1. Ba$_4$Sr$_6$PdPt (C2/m, #12): LDA (remark: doubtful: it includes the strain energy of another functional's geometry) enthalpy of formation -0.22 eV atom⁻¹
2. Zr$_3$CN$_2$ (P-62m, #189): r2SCAN+D3(BJ)-ATM enthalpy of formation -1.19 eV atom⁻¹
3. Ta$_2$Zr$_4$C$_3$ (P3m1, #156): r2SCAN enthalpy of formation -0.67 eV atom⁻¹
4. GaAlSb$_2$ (I-42d, #122): LDA (remark: doubtful: it includes the strain energy of another functional's geometry) enthalpy of formation -0.14 eV atom⁻¹
5. TiNiP (P6$_3$/mmc, #194): HSE06 enthalpy of formation -1.02 eV atom⁻¹
6. LaAu2Ag2 (I4/mmm): SOGGA enthalpy of formation -0.38 eV atom⁻¹
7. Ta$_5$VSe$_4$ (Cmmm, #65): vdW-DF-C09 (remark: doubtful: it includes the strain energy of another functional's geometry) enthalpy of formation -0.48 eV atom⁻¹
8. Pb3ZnSe4 (P4/mmm): HSE06 enthalpy of formation -0.52 eV atom⁻¹
9. ZrAu (P4/nmm): PBEsol enthalpy of formation -0.58 eV atom⁻¹
10. Rb2TeBr3Cl3 (Cm): r2SCAN enthalpy of formation -1.39 eV atom⁻¹
11. In$_6$NP$_5$ (P3m1, #156): PET-MAD-S 1.6 (machine-learned potential) enthalpy of formation -0.24 eV atom⁻¹
12. WRu$_2$Ir (Ama2, #40): OFR2 enthalpy of formation -0.22 eV atom⁻¹
13. ZrCu$_2$Sn (P6$_3$/mmc, #194): r2SCAN+SOC enthalpy of formation -0.31 eV atom⁻¹
14. TiV$_2$MoS$_6$ (R3, #146): PBEsol enthalpy of formation -1.05 eV atom⁻¹
15. Sc$_3$CoAl$_3$Si$_2$ (P-62m, #189): r2SCAN enthalpy of formation -0.76 eV atom⁻¹
16. K2CaZnF6 (Fm-3m): PET-MAD-S 1.6 (machine-learned potential) enthalpy of formation -3.29 eV atom⁻¹
17. Sn$_3$Se$_3$S$_2$Te (P1, #1): rVV10 enthalpy of formation -0.32 eV atom⁻¹
18. Ba2Cu3O5 (Cmmm): vdW-DF-cx enthalpy of formation -1.59 eV atom⁻¹
19. PdCu7 (Fm-3m): MACE-MPA-0 (machine-learned potential) enthalpy of formation -0.05 eV atom⁻¹
20. TlGaPAs (R3m): PET-MAD-S 1.6 (machine-learned potential) enthalpy of formation -0.13 eV atom⁻¹
21. MgZn4Te5 (I-4m2): HSE06 (remark: doubtful: it includes the strain energy of another functional's geometry) enthalpy of formation -0.70 eV atom⁻¹
22. RbHgBiBr$_3$Cl$_3$ (P1, #1): r2SCAN enthalpy of formation -1.21 eV atom⁻¹
23. RbScZnCl$_6$ (P312, #149): r2SCAN+rVV10 enthalpy of formation -2.11 eV atom⁻¹
24. ScRh2Ni (P4/mmm): LDA enthalpy of formation -0.55 eV atom⁻¹
25. CsLiS (P-6m2, #187): LDA enthalpy of formation -1.27 eV atom⁻¹
26. Hf$_4$TiS$_6$Se$_4$ (P3m1, #156): HSE06+D3(BJ) (remark: doubtful: it includes the strain energy of another functional's geometry) enthalpy of formation -1.67 eV atom⁻¹
27. CdRhNiPb (F-43m, #216): MACE-MPA-0 (machine-learned potential) enthalpy of formation 0.07 eV atom⁻¹
28. HgGaSTe (P-3m1, #164): r2SCAN+D3(BJ) enthalpy of formation -0.35 eV atom⁻¹
29. MoNiAs (P-62m): LDA (remark: doubtful: it includes the strain energy of another functional's geometry) enthalpy of formation -0.27 eV atom⁻¹
30. Nb$_6$CN$_5$ (R32, #155): r2SCAN+rVV10 enthalpy of formation -1.24 eV atom⁻¹
31. BeZn2S2Te (P3m1): r2SCAN enthalpy of formation -0.76 eV atom⁻¹
32. CaGa$_3$ (Pm-3m, #221): LDA enthalpy of formation -0.35 eV atom⁻¹